DFT results

crystal	space group	functional	mean free path of conduction electrons at room temperature with the r2SCAN meta-GGA [nm]
tetragonal Ni₅Be₂H₂	#139	phonons alone in r2SCAN, at 300 K	17.1